AgAlSnSe4 (space group I-4); r2SCAN+rVV10; mass per unit volume: 5.06 g/cm^3; energy relative to competing phases: 14 meV per atom; cohesion energy: 3.61 eV per atom
Hf₄TeS (space group P3̄m1, No. 164); linear response in r2SCAN; electron-phonon coupling constant λ (r2SCAN): 0.27